Task: estimate the r²SCAN result for N_Si at the Si core of the Frank partial bounding an intrinsic stacking fault in SiC (space group P6_3mc, #186) (4H polytype, b = 1/4[0001], line direction ⟨11-20⟩, fault plane (0001), lowest-energy core found, one defect every 12.3 Å along the line) (remark: this method missed its lab check in Si; the core shifts or is rebuilt, so it depends on the defects' spacing).
Answer: dislocation binding energy of the defect with charge +1, positive if attractive 5.71 eV and dislocation binding energy of the defect with charge 0, positive if attractive 5.81 eV

Task: estimate the HSE06 on r2SCAN geometries result for Rh_Si at the 60° perfect dislocation in Si (space group Fd-3m, #227) (Burgers vector 1/2⟨110⟩, line along ⟨110⟩, glide plane (111), core structure: glide set, with a 5/7 ring and its core atoms paired along the line, one defect per 15.4 Å of line) (remark: the same calculation in r2SCAN missed its lab check).
Answer: defect–dislocation binding energy at EF = EV + 0.23 eV, positive for attraction 0.94 eV and defect–dislocation binding energy at EF = EV + 0.73 eV, positive for attraction 1.49 eV

Task: estimate the HSE06 on r2SCAN geometries result for Sn_Ga at the Ga core of the 30° Shockley partial dislocation in GaAs (space group F-43m, #216) (Burgers vector 1/6⟨112⟩, line along ⟨110⟩, glide plane (111), core structure: glide set, with its core atoms paired along the line, one defect per 16.0 Å of line) (remark: the same calculation in r2SCAN missed its lab check in Si; includes the potential of a charged line, which depends on the cell).
Answer: dislocation binding energy of the defect with charge +1, positive if attractive 0.64 eV